Calculated properties

- gas-phase reaction Si(CH3)3(OCH3) + Si(OH)(CH3)(OSiH3)2 → Si(CH3)(OSiH3)2(OSi(CH3)3) + CH3OH, second reactant: a molecular model of a silanol beside a methyl; surface modeled: a low-k organosilicate: ωB97X-D3(BJ) reaction entropy ΔS_r (298 K, 1 bar) -36.2 J/(mol K), ZPE contribution to the enthalpy of reaction 2.9 kJ mol⁻¹
- Lu2PbPd2 (P4/mbm, #127), r²SCAN geometry: r²SCAN + Boltzmann transport with a constant mean free path (remark: this method missed its lab check; the bands' parts of the mean Hall coefficient nearly cancel, so unequal scattering could change even its sign) weak-field ordinary Hall coefficient at 295 K with the magnetic field along the a axis 0.482 ×10⁻¹⁰ m³/C, low-field ordinary R_H (295 K, H ∥ c) -0.194 ×10⁻¹⁰ m³/C, direction-averaged initial slope dρ_H/dB of the ordinary Hall resistivity at 295 K (negative if electron-like) 0.257 ×10⁻¹⁰ m³/C
- aluminium, V_Al-mediated Ge_Al diffusion, path: the lowest for long-range travel: r²SCAN E_m 0.81 eV
- wurtzite GaN (P63mc), O on N's site, in its lowest form at each charge: DD-r²SCAN (remark: not checked against measurements) lowest eigenvalue of the elastic dipole tensor in charge state +1, with the Fermi level at the VBM (positive for lattice expansion) -1.5 eV, middle of the three eigenvalues of the elastic dipole P, charge state q = +1, Fermi level pinned at the VBM, P > 0 for expansion 1.8 eV, largest principal elastic dipole component, q = +1, Fermi level referenced to and set at the VBM (positive sign for lattice dilation) 1.8 eV
- gas-phase EI fragmentation MoOI2 + e⁻ → [MoI2]⁺ + O + 2e⁻: r²SCAN-D4//ωB97X-D3(BJ) (remark: not checked against measurements) 0 K thermochemical threshold energy 14.69 eV
- 4H-carborundum (P63mc, #186), molybdenum incorporated on the silicon sublattice, ground-state structure at each charge state q: r²SCAN (remark: not checked against measurements) relaxation volume ΔV_rel of the 0 charge state 7.6 Å³, rate of change of formation energy with (001) in-plane biaxial tensile strain at charge 0 -230 meV/%, dE_f/dε (uniaxial stress ∥ [100], tensile ε > 0, q = 0) -92 meV/%
- organosilicate glass (SiCOH) with two methyl groups to three Si (modelled as Si27C18O45H54), one HCl molecule, at one cell's bottleneck, centred 1.96 Å from the nearest atom of the undisturbed glass, closest contact H to O 1.91 Å, at the transition state: r²SCAN+rVV10 (remark: the glass is a bond-switching model; a lower path may be missing) guest harm. vib. freq. (highest, glass fixed) 2680 cm⁻¹, 2nd highest harmonic frequency of the guest (host atoms fixed) 520 cm⁻¹, harmonic vibrational frequency of the guest's 3rd highest mode with the glass atoms frozen 420 cm⁻¹, 4th highest harmonic eigenfrequency of the guest with the glass immobilised 130 cm⁻¹, 5th highest harmonic eigenfrequency of the guest with the glass immobilised 100 cm⁻¹
- Re(0001) with a terrace Br density of 1.0 per nm², etch step *ReBr + *Br → ReBr2(g) (the Re is an adatom, and takes Br from the terrace), 1.05 nm² surface cell: transition-state theory on r²SCAN+rVV10 (remark: not checked against measurements; a higher saddle may lie on the way; the products lie above the transition state) base-10 logarithm of the rate constant over the barrier, in s⁻¹, at 25 °C -0.5, base-10 logarithm of the rate constant over the barrier, in s⁻¹, at 250 °C 5.2, base-10 logarithm of the rate constant over the barrier, in s⁻¹, at 600 °C 8.2
- Rh (Fm-3m), free-standing 0.95 nm thick (100) film, 5 atomic layers, 300 K, current along [001]: r²SCAN (remark: not checked against measurements) Sharvin conductance per unit width with E_F shifted by -0.2 eV 24.3 G₀/nm, Sharvin conductance per unit width with E_F shifted by -0.1 eV 23.3 G₀/nm, Sharvin conductance per unit width with E_F shifted by +0.1 eV 24.3 G₀/nm, Sharvin conductance per unit width with E_F shifted by +0.2 eV 24.1 G₀/nm
- decomposition of adsorbed MoO2(NH3)Br2 to adsorbed MoO2Br2 and NH3 over the Mo/N-terminated (001) surface of β-Mo2N: harmonic transition-state theory on RPBE//rev-vdW-DF2 (remark: the program warned about an electronic state; a lower minimum than the products' lies just after the saddle) base-10 logarithm of the per-site reverse rate constant in s⁻¹ at 300 °C and unit coverages 7.4
- amorphous InGaZnO4 of low density (4.75 g/cm³), O atom (neighbours Ga at 1.80 Å (which has 4 O), Zn at 1.90 Å (4 O), Zn at 2.01 Å (4 O); 1.72 Å from the defect) at an O vacancy (charge +2; the missing O was bonded to 1 In, 1 Ga and 1 Zn; nearest metals Zn at 1.7 Å, In at 2.3 Å, Ga at 2.3 Å, Ga at 3.3 Å and Zn at 3.5 Å): r²SCAN ΔSCF (remark: not checked against measurements; a learned potential made the glass; without the cell's charged background, about 0.2 eV higher per unit of positive charge) E_B(O 1s) − ⟨E_B(O 1s, defect-free film)⟩ 0.68 eV
- gaseous CrO2⁺, doublet, cation of: chromium dioxide: ωB97X-D3(BJ) E_ZPE 0.151 eV
- gas-phase reaction Te(iPr)2 + NH3 → Te(iPr)(NH2) + C3H8: ωB97M(2)//PBE0-D3(BJ) (remark: not checked against measurements; the barrier from the reactants' complex may be much higher) enthalpy of activation, ΔH‡, at T = 298 K for a single step, with separated reactants as the zero of enthalpy 252.9 kJ mol⁻¹
- monoclinic (P21/c) ZrO2 with Ge on 3.12% of the cation sites, stress-free, one quasi-random Zr31GeO64 cell: LDA (remark: not checked against measurements) energy relative to the polar orthorhombic Pca2_1 phase -37.1 meV per formula unit
- monoclinic hafnium dioxide (P21/c, #14), bromine incorporated on the oxygen sublattice, 3-fold Hf-coordinated O site, mean distance 2.08 Å, total magnetic moment 0 μB for q = +3 and 1 μB for q = +2: HISS (remark: it has rearranged away from the named sites; a lower electronic state was found; one charge is never the lowest (negative U); such barriers missed their lab check, and real ones can be far lower) Marcus-theory energy barrier to electron capture, initial charge +3 0.36 eV
- SiCl* dissociation to Cl* and Si* on the Mo(321) surface: rev-vdW-DF2 (remark: this method missed its lab check; the saddle is mainly another motion than the bond's breaking) energy barrier for the surface reaction from the adsorbed initial state 0.01 eV